Simulation summary

hybrid DFT (HSE06) run on trigonal CoPd (P3m1) (remark: doubtful: the run may have ended in a false, metastable or unconverged electronic or spin state) finished: density of states N(E) averaged over approximately EF ± 0.4 eV = 0.386 states/eV per atom, spin polarisation near the Fermi level = -38.52 %, largest on-site spin moment = 2.364 Bohr magnetons [lab value: CoPd (phase not stated): ordered moment 1.97 μB (for Co, neutron diffraction)]
DFT (r2SCAN) run on (110)-oriented tetragonal Ti5CN4 surface (I4/mmm), 8.4 Å film finished: density of states N(E) averaged over approximately EF ± 0.2 eV = 0.389 states/eV per atom